Computed values

* Pca2₁ HfO2 with 75% Zr on the cation sites, zero external stress, single Zr24Hf8O64 SQS cell, concerted ferroelectric switching by O migration across the cation layers via Pbcm: HSE06 on r2SCAN+rVV10 geometries (remark: not checked against measurements) energy barrier to polarisation reversal, ΔEb 172.5 meV per formula unit
* polar orthorhombic (Pca21) Hf0.5Zr0.5O2 with Si on 6.25% of the cation sites, (111) film at -1% biaxial strain, one quasi-random Hf15Zr15Si2O64 cell, uniform polarization reversal through the tetragonal structure: DFT (PBEsol) (remark: not checked against measurements; the tetragonal structure is distorted) energy barrier to polarisation reversal, ΔEb 22.7 meV per formula unit, reaction energy of polarization switching, E_final − E_initial, without dopant rearrangement 10.9 meV per formula unit, Ps along c (ΔP/2) 43.2 μC/cm²
* wurtzite AlN with B on 16.7% of the cation sites, (0001) film at 0% biaxial strain, one quasi-random Al40B8N48 cell, uniform polarization reversal through the layered hexagonal structure: r2SCAN meta-GGA (remark: not checked against measurements) energy barrier to polarisation reversal, ΔEb 359.0 meV per formula unit, reaction energy of polarization switching, E_final − E_initial, without dopant rearrangement 1.5 meV per formula unit
* polar orthorhombic (Pca21) Hf0.5Zr0.5O2 with Gd on 12.5% of the cation sites and Ta on 12.5% of the cation sites, stress-free, one quasi-random Hf12Zr12Gd4Ta4O64 cell, uniform polarization reversal with the polar and spacer layers swapping roles: r2SCAN meta-GGA (remark: not checked against measurements; another path to the same state is lower) energy barrier to polarisation reversal, ΔEb 40.8 meV per formula unit
* polar orthorhombic (Pca21) ZrO2 with Gd on 12.5% of the cation sites and Nb on 12.5% of the cation sites, stress-free, one quasi-random Zr24Gd4Nb4O64 cell, uniform polarization reversal with the polar and spacer layers swapping roles: r2SCAN+rVV10 (remark: not checked against measurements) energy barrier to polarisation reversal, ΔEb 18.5 meV per formula unit, reaction energy of polarization switching, E_final − E_initial, without dopant rearrangement -8.0 meV per formula unit, Ps along c (ΔP/2) 51.5 μC/cm²
* polar orthorhombic (Pca21) HfO2 with Sc on 12.5% of the cation sites and compensating vacancies on 3.12% of the O sites, stress-free, one quasi-random Hf28Sc4O62 cell, uniform polarization reversal with oxygen crossing the cation planes, through Pbcm: r2SCAN+rVV10 (remark: not checked against measurements) energy barrier to polarisation reversal, ΔEb 163.7 meV per formula unit, reaction energy of polarization switching, E_final − E_initial, without dopant rearrangement 7.0 meV per formula unit, Ps along c (ΔP/2) 69.9 μC/cm²
* polar orthorhombic HfO2 doped with 6.25% Y (cation-site basis) with both compensating (1.56%) and uncompensated (1.56%) vacancies on the O sites, zero external stress, single Hf30Y2O62 SQS cell, concerted ferroelectric switching by O migration across the cation layers via Pbcm: HSE06 on r2SCAN+rVV10 geometries (remark: not checked against measurements) energy barrier to polarisation reversal, ΔEb 194.6 meV per formula unit
* Nd-doped polar orthorhombic HfO2 (Pca2₁) with Nd on 6.25% of cation sites and charge-compensating vacancies on 1.56% of O sites, zero external stress, single Hf30Nd2O63 SQS cell, concerted ferroelectric switching by O migration across the cation layers via Pbcm: HSE06 on r2SCAN+rVV10 geometries (remark: not checked against measurements) energy barrier to polarisation reversal, ΔEb 181.9 meV per formula unit